Simulation summary

Calculations on ScRh7 [Fm-3m] with DFT (r2SCAN) yield an electrical resistivity of a square nanowire 8 nm wide at room temperature (r2SCAN) of 16.6 uOhm cm. Calculations on In₃Co [P4₂/mnm] with DFT (r2SCAN) yield an electrical resistivity of a square nanowire 8 nm wide at room temperature (r2SCAN) of 82.2 uOhm cm. With DFT (r2SCAN), we obtain for Sc₅PS₄ [Immm] an electrical resistivity of a square nanowire 8 nm wide at room temperature (r2SCAN) of 33.6 uOhm cm. Calculations on 413 MAX phase Ti₄AlN₃ with DFT (r2SCAN) yield an electrical resistivity of a square nanowire 8 nm wide at room temperature (r2SCAN) of 99.6 uOhm cm.